[r2SCAN] amorphous oxide of In and Zn in the atomic ratio 2:1, Zn atom (bonded to 4 O; 3.75 Å from the defect) at an O vacancy holding one H (charge +1; as H on metal; the missing O was bonded to 3 In; nearest metals In at 1.8 Å, In at 2.1 Å, In at 3.5 Å, In at 3.6 Å and In at 3.6 Å) (remark: such values missed their lab check; a learned potential made the glass; includes a lasting rearrangement of the glass): quadrupole coupling C_Q of ⁶⁷Zn = 18.6 MHz, field-gradient asymmetry η = 0.78
[transition-state theory on optB88-vdW//r2SCAN+rVV10] amorphous MoO3 slab with a surface OH density of 4.1 per nm², modeling the native oxide on molybdenum, reaction OH* + H2 → H* + H2O, 10 Pa gas pressure, 1.46 nm² cell (remark: r2SCAN+rVV10 missed its lab check on barriers; a higher saddle may lie on the way; a lower path may exist; one patch of a glass that a learned potential made): Arrhenius activation energy of the reaction from the adsorbed state (250 °C) = 1.36 eV, log10 of the rate constant of the reaction from the adsorbed state in s⁻¹ (250 °C) = -2.0, log10 of the reverse rate constant in s⁻¹ (250 °C) = 12.9, log10 of the reaction probability per collision (250 °C) = -18.3
[HSE06 on r2SCAN+rVV10 geometries] free-standing slab model of the anatase (I41/amd) TiO2 (110) surface containing 10 cation layers, clean slab (remark: this method missed its lab check; the k-mesh can miss a band edge): ionisation energy (from the bulk band edge, mean of both faces) = 8.00 eV
[PBE0-D3(BJ)//ωB97X-D3(BJ)] gas-phase dissociative electron attachment e⁻ + GeMe3(OH) → GeMe3 + OH⁻ (remark: not checked against measurements): thermochemical threshold energy at 0 K = 2.82 eV
[ωB97X-D3(BJ)] gaseous TiCl3(OiPr)⁺, doublet, cation of: trichloro(isopropoxo)titanium (remark: the ion is at best metastable): largest Cl-Ti-O angle = 109 degrees
[RPBE//rev-vdW-DF2] the reaction Al(N(CH3)2)3* + IrCl(CO)3* → Al(N(CH3)2)3Cl* + Ir(CO)3* on Al/Ir-terminated IrAl(110) (remark: a much lower path may exist): activation barrier from the separately adsorbed reactants = 1.69 eV
[transition-state theory on optB88-vdW//r2SCAN+rVV10] clean (111) surface of copper, HCOOH adsorbed, 10 Pa gas pressure, 0.88 nm² cell (remark: not checked against measurements): log10 of the equilibrium fractional coverage by the intact molecule, ignoring reactions (250 °C) = -7.9
[ωB97X-D3(BJ)] gas-phase reaction HfCpCl3 + Si(CH3)(OSiH3)3 → Hf(CH3)CpCl2 + SiCl(OSiH3)3, second reactant: a molecular model of a methyl; surface modeled: a low-k organosilicate: Hf-C distance (new bond in the first product) = 2.20 Å, Hf-C Mayer bond order (new bond in the first product) = 1.08, Hirshfeld charge on the Hf in the first product = 0.59 e, Si-Cl distance (new bond in the second product) = 2.06 Å, Si-Cl Mayer bond order (new bond in the second product) = 1.12, Hirshfeld charge on the Si at the reaction site in the second product = 0.57 e
[ωB97X-D3(BJ)] gaseous MoO2S, name: dioxosulfidomolybdenum: Hirshfeld charge on the Mo atom = 0.96 e, Hirshfeld charge on each O atom = -0.34 e, Hirshfeld charge on the S atom = -0.27 e
[scalar-relativistic r2SCAN] P + Zn system (two neutral atoms in free space), lowest state identified, atoms colliding head-on, vs. initial relative kinetic energy (remark: not checked against measurements): distance of closest approach (at 1 eV) = 1.798 Å, distance of closest approach (at 3 eV) = 1.647 Å, distance of closest approach (at 10 eV) = 1.423 Å, distance of closest approach (at 30 eV) = 1.174 Å, distance of closest approach (at 100 eV) = 0.898 Å, distance of closest approach (at 300 eV) = 0.690 Å
[ωB97M-V without VV10//ωB97X-D3(BJ)] gaseous BMe2(NH3), name: amminedimethylboron: dipole moment = 4.57 D
[harmonic transition-state theory on RPBE//rev-vdW-DF2] elementary reaction *Al(acac)I2 → *Al(acac)I + *I over Al/Ni-terminated NiAl(110), acac: acetylacetonate (remark: the reactant is unbound in this method, so this means little): log10 of the forward rate constant in s⁻¹ (200 °C) = 10.3, log10 of the forward rate constant in s⁻¹ (300 °C) = 10.7, log10 of the forward rate constant in s⁻¹ (400 °C) = 11.0
[HSE06] β-MgPd3 (remark: not checked against measurements; this method has a lower state, which isn't used): product ρλ of resistivity and mean free path (constant mean free path) = 9.25 ×10⁻¹⁶ Ω m²
[r2SCAN] amorphous oxide of In and Ga in the atomic ratio 3:1, O atom (bonded to 2 In and 1 Ga; 3.82 Å from the defect) at interstitial H (charge -1; as a hydroxyl; nearest metals In at 2.5 Å, In at 2.7 Å, In at 2.7 Å, In at 2.7 Å and In at 2.8 Å) (remark: not checked against measurements; a learned potential made the glass; it may ionize in a larger cell; metals trap two of the electrons, and in HSE06 such forms are almost never as stable as charge +1; without the cell's charged background, about 0.2 eV higher per unit of positive charge; with the core hole its sign may differ): initial-state O 1s binding-energy shift (relative to its element's mean in the defect-free film) = -0.08 eV, initial-state O 1s binding-energy shift (relative to the same atom without the defect) = -0.01 eV
[r2SCAN+rVV10//rev-vdW-DF2] reaction Hdmap* → dmap* + H* on Si-terminated NiSi2(111), Hdmap: 1-dimethylamino-2-propanol, dmap: 1-dimethylamino-2-propoxide (remark: not checked against measurements): reaction energy (each species adsorbed separately) = -1.30 eV
[scalar-relativistic LDA] Ar + I system (two neutral atoms in free space), lowest electronic state found, relative to the separated-atom limit (remark: not checked against measurements): interaction energy (3.25 Å apart) = -0.113 eV, interaction energy (3.5 Å apart) = -0.092 eV